Calculated properties

Au$_{8}$Zn$_{3}$ (C2/m, no. 12) by PET-OMat-S (machine-learned potential) -> min. optical phonon freq. at Γ (imag. as negative) 34.70 cm⁻¹